Calculated properties

crystal  symmetry  case  theory  remark  result
pristine surface of amorphous InGaZnO4  -  surface Zn atom (bonded to 3 O, and to O of the adsorbate; 0.7 Å below the adsorbate-free surface's top heavy atom; one of 3 alike) beside reacted Si(OEt)4 (split into C6H15O3Si (on O and Zn) and C2H5O (on Zn)), coverage 0.86 per nm²  PBEsol ΔSCF on r2SCAN+rVV10 geometries  its lab check passed, but had no case like this; one small patch, and a learned potential made the glass; other products may be lower  ΔBE(Zn 2p3/2) vs. the substrate peak 0.48 eV
neutral Fe atom interacting with a neutral Bi atom in vacuum  -  lowest electronic state found, spin-unrestricted  scalar-relativistic r2SCAN  -  ⟨S²⟩ value at R = 0.8 Å 3.76; ⟨S²⟩ value at R = 0.9 Å 3.76; ⟨S²⟩ value at R = 1 Å 0.76; ⟨S²⟩ value at R = 1.1 Å 3.76; ⟨S²⟩ value at R = 1.2 Å 3.76; ⟨S²⟩ value at R = 1.3 Å 0.93
outward diffusion of H at the Cu(111) surface  -  2.0 H atoms/nm², from its most stable site up to 2.15 Å deep to that on the surface, no tunneling  rev-vdW-DF2 + harmonic transition-state theory  -  common logarithm of the first-order rate constant (s⁻¹) at 200 °C 12.1; common logarithm of the first-order rate constant (s⁻¹) at 300 °C 12.2; common logarithm of the first-order rate constant (s⁻¹) at 400 °C 12.3
alpha-quartz SiO2  -  Gd-on-Si substitution  DD-RSH-CAM  a charge may not be stable; the carriers may be the host's own; the host's gap may be too wide; this method missed its lab check; 4f levels left out  E(+1/0) - E_VBM 3.65 eV; E_CBM - E(+1/0) 7.27 eV
otherwise H-covered Si(001)-2×1, strained by +1.5% in its plane  -  reaction Cl* + H* → HCl(g) (recombinative desorption; both atoms leave one Si atom) with both atoms from the first of two neighbouring top atoms that aren't dimerised (SiH-Cl and SiH-H), 2.44 nm² cell  transition-state theory on r2SCAN+rVV10  this method missed its lab check on barriers  log10 of the rate constant in s⁻¹ at 400 °C -6.0; log10 of the rate constant in s⁻¹ at 600 °C -1.4; log10 of the rate constant in s⁻¹ at 800 °C 1.5; log10 of the rate constant in s⁻¹ at 1000 °C 3.4
gas-phase reaction RuH2(CO)4 → Ru(CO)4 + H2  -  -  r2SCAN-D4//PBE0-D3(BJ)  not checked against measurements  enthalpy change of the reaction at 298 K 104.4 kJ mol⁻¹
SiF3N(CH3)2/MoSi2(10-11) (hexagonal phase, Si termination)  -  -  detailed balance with unit sticking on optB88-vdW//rev-vdW-DF2  the same calculation in rev-vdW-DF2 missed its lab check on binding energies  log10(k_des/s⁻¹) at 200 °C 10.8; log10(k_des/s⁻¹) at 300 °C 11.8; log10(k_des/s⁻¹) at 400 °C 12.5
second transition state in the aqueous cleavage of the Zn-O bond of Zn(OH)(H2O)2-OSn(OH)3 (a cluster model of an oxide of In, Ga, Zn or Sn, such as IGZO or ITO) by HF with H3O⁺  -  3 further explicit waters, etchant at 1 mol/L, its parts already together, a path on which the metal first binds the new group; at this point: H transfer  B3LYP-D4/C-PCM  -  Zn–O_LG distance (LG: leaving group) 2.329 Å; imaginary-mode frequency ν_i (magnitude) 554 1/cm
(-111) facet of monoclinic HfO2 hydroxylated to 2.3 terminal and 2.3 bridging OH sites per nm²  -  band of the skeletal bend at Hf bonded to five O (mixed with the Hf-O stretch of O bonded to C and two Hf; the lower in wavenumber of 2 such; 2 modes per cell) at the reacting site after the step O-H* + Hf(OMe)4 → O-Hf(OMe)3* + MeOH, 1.3 nm² cell  PBEsol  not checked against measurements; the product may have lower forms; less sure, as it couples to atoms that were held  IR intensity per cell with the field normal to the surface 15 km/mol
O-site F dopant in a-Ga2O3  -  at an O site originally bonded to Ga at 1.86 Å, Ga at 1.86 Å, Ga at 1.91 Å, Fermi level at the conduction band minimum, against ½F2 and ½O2  HISS  a learned potential made the glass; not checked against measurements; one site in one model  defect formation energy, q = +1 1.34 eV
clean NiSi(010) surface (indexed in Pnma with b as the shortest axis)  -  N atom (in N2; bonded to N, and to Ni of the surface) of reacted N2O (split into N2 (on Ni) and O (on Si)), coverage 0.89 per nm²  RPBE ΔSCF on r2SCAN+rVV10 geometries  not checked against measurements; the thin slab distorts; the surface is metastable, as it has a lower form; other products may be lower  core-level N 1s binding-energy shift (relative to N bonded to N and O in gaseous N2O, after adding the adsorbate-free surface's work function) -7.37 eV
ligand substitution reaction [Ru(H2O)6]³⁺ + C2H3N3 → [Ru(C2H3N3)(H2O)5]³⁺ + H2O in water  -  ligand, in any protonation state: 1,2,3-triazole  ωB97M-V/SMD//B3LYP-D4 with 12 explicit outer waters  this method missed its lab check; the method's mean absolute error on like measurements is 1.8 log units  log10 K_assoc at T = 25 °C 7.8; standard molar Gibbs energy of reaction at 25 °C -44.3 kJ mol⁻¹
neutral N atom interacting with a neutral Ta atom in vacuum  -  lowest electronic state found, spin-unrestricted  scalar-relativistic r2SCAN  -  ⟨S²⟩ value at R = 0.5 Å 2.00; ⟨S²⟩ value at R = 0.6 Å 2.00; ⟨S²⟩ value at R = 0.7 Å 2.23; ⟨S²⟩ value at R = 0.8 Å 6.00; ⟨S²⟩ value at R = 0.9 Å 2.45; ⟨S²⟩ value at R = 1 Å 2.00
gaseous NiHBr⁻  -  anion of: bromohydridonickel  ωB97M-V//ωB97X-D3(BJ)  -  spin multiplicity of the ground state 2
hydroxylated monoclinic ZrO2(-111), with 4.5 bridging OH per nm²  -  reaction O-H* + Hf(NMe2)4 → O-Hf(NMe2)3* + HNMe2 (Hf(NMe2)4 = tetrakis(dimethylamido)hafnium), 1.33 nm² cell  ωB97M-V//r2SCAN+rVV10  r2SCAN+rVV10 missed its lab check on barriers; includes a rearrangement of the surface  activation barrier from the adsorbed state 0.62 eV
4H-SiC  P63mc, hexagonal  pair made of a P-on-Si substitution and a H interstitial defect, 4H polytype, charge 0, Cs symmetry, local vibrational mode: the highest of 5  HSE06 at r2SCAN's lattice  -  ω_harm 1590 1/cm
corundum (Al2O3)  -  Sb-on-Al substitution, charge +2  HSE06  -  on-site IFC of Sb (softest axis) 44.7 eV/Å²; middle eigenvalue of the on-site force-constant matrix of Sb 50.0 eV/Å²; maximum principal value of the onsite force-constant tensor Φ_ii of the antimony atom 50.0 eV/Å²
Mo(110) with 3.6 F/nm² on the terrace  -  etch step *MoOF2 + *F → MoOF3(g) (the Mo is an adatom, and takes F from the terrace), 1.12 nm² cell  r2SCAN+rVV10  -  ZPE(TS) − ZPE(IS) -0.01 eV
amorphous ternary oxide containing gallium and zinc in a mole ratio of 1 to 2  -  Zn atom (bonded to 4 O; 3.83 Å from the defect) at an O vacancy holding one H (charge +1; as H on metal; the missing O was bonded to 4 Zn; nearest metals Zn at 1.8 Å, Zn at 2.0 Å, Zn at 2.5 Å, Zn at 3.0 Å and Ga at 3.0 Å)  r²SCAN  such values missed their lab check; a learned potential made the glass  C_Q (e²qQ/h) of ⁶⁷Zn -6.1 MHz; electric-field-gradient (EFG) asymmetry η 0.34
gas-phase dissociative electron attachment e⁻ + SbEt3 → SbEt2 + C2H5⁻  -  -  CCSD(T)//ωB97X-D3(BJ)  not checked against measurements  reaction threshold energy from thermochemistry at 0 K 2.60 eV
a free-standing (001) film of 8 cation layers cut from monoclinic (P21/c) Hf0.5Zr0.5O2  -  Hf and Zr in alternate planes, with 2 H2O taken up on each face per 27 Å² cell  one-shot HSE06 on r2SCAN+rVV10 orbitals and geometries  the same calculation in r2SCAN+rVV10 missed its lab check  surface formation energy (mean of both faces, relative to the crystal and free H2O at 0 K) 0.03 J/m2; mean H2O uptake energy per molecule, relative to the adsorbate-free film (negative if downhill) -1.260 eV
neutral Ru atom interacting with a neutral Au atom in vacuum  -  lowest electronic state found, relative to the separate atoms  scalar-relativistic ωB97M-V  not checked against measurements  interaction energy ΔE_int at 1.5 Å 26.87 eV; interaction energy ΔE_int at 1.6 Å 16.90 eV; interaction energy ΔE_int at 1.8 Å 5.911 eV; interaction energy ΔE_int at 2 Å 0.918 eV; interaction energy ΔE_int at 2.2 Å -1.265 eV; interaction energy ΔE_int at 2.4 Å -2.025 eV
ZnO  P63mc  As on O's site at the inversion domain boundary of the type IDB* on (10-10), charge -1  r²SCAN  -  Bader charge on As at the site closest to the fault plane -0.96 e; shortest interatomic distance from As at the site adjacent to the fault plane (closest site) 2.277 Å; Bader charge of As far from the fault -0.92 e; d_NN(As) far from the fault 2.279 Å
an O vacancy near the interface of amorphous Al2O3 on amorphous InGaZn4O7  -  1.0 Å into the amorphous InGaZn4O7 from interface 1, at a site bonded to 1 Al + 2 Ga + 1 Zn, Fermi level at the VBM of amorphous InGaZn4O7, against O2 molecules  r²SCAN  one site in one model; not converged with the cell's size; a lower structure may be missing; not checked against measurements  formation energy (q = +2) 1.25 eV